Simulation summary

When neutral interstitial Mg (Mg(i)) in MgPb2SnTe4 [P2/m] (32-atom cell, μi = μi(pure element)) is calculated with DFT-r2SCAN (remark: doubtful), the defect formation energy is 1.18 eV.

When Pb4Ti2ZrSnO12 [Fmm2] is calculated with DFT-r2SCAN, the formation energy per atom is -2.34 eV/atom.

When the Hf5Ru4Ni (110) surface [P4/mmm] (t_film = 9.0 Å) is calculated with r2SCAN+rVV10, the DOS within ~0.2 eV of EF is 0.679 states/eV per atom.

When the PtSiS (100) surface [Pca21] (t_film = 8.6 Å) is calculated with DFT-PBEsol, the conduction band minimum below the vacuum level is 4.79 eV.

We ran DFT-HSE06 on a Ge substitutional on In (GeIn) (site 2 of 2) in In4Ga2P3Sb3 [P1] (site fraction 1/8) (remark: doubtful: it includes the strain energy of another functional's geometry) and found that its substitution energy E_sub is 1.38 eV.

When Ag2TaNbO6 [P4/mmm] is calculated with DFT-HSE06, the mean atomic volume is 12.4 A^3/atom.

When a neutral F vacancy (VF) (site 1 of 2) in NbS2F2 [P-1] (30-atom cell, μi = μi(pure element)) is calculated with rVV10, the defect formation energy is 4.94 eV.

When Au substituting for Fe in Cs4FeO3 [P-1] (1 in 4) is calculated with DFT-r2SCAN, the substitution energy E_sub is 1.96 eV.

We ran DFT-r2SCAN on the Mn2FeAs (110) surface [F-43m] (t_film = 4.0 Å) and found that its magnetic moment per atom is 2.38 Bohr magnetons per atom.

When the FrKI2 (10-10) surface [R-3m] (t_film = 9.0 Å) is calculated with DFT-PBEsol, the ionization energy is 5.06 eV.

We ran r2SCAN+D3(BJ)+SOC on LiLuSTe [P3m1] and found that its mean atomic volume is 25.0 A^3/atom.

We ran PET-OMAD-S (machine-learned potential) on TiCuB [Cmcm] and found that its bulk modulus K is 174 GPa.